{"formula": "near-interfacial V_O (H added) in SiO2/Si(001)", "case": "0.3 Å into the Si from interface 1", "xc": "DFT (r2SCAN)", "remark": "one site in one model; not checked against measurements", "defect passivation energy with chemical potentials set by H2 molecules (Fermi energy at Si midgap, negative if exothermic) [eV]": 0.93}
{"formula": "nitrogen on the oxygen site with added hydrogen near the interface of a-Al2O3 on a-InGaZnO4", "case": "0.6 Å into the amorphous InGaZnO4 from interface 2", "xc": "DFT (r2SCAN)", "remark": "one site in one model; includes a wider rearrangement of the stack; an unsure charge correction; its depth differs with its charge; not checked against measurements", "passivation energy with respect to molecular H2 for EF at midgap of amorphous InGaZnO4 (exothermic < 0) [eV]": -1.62}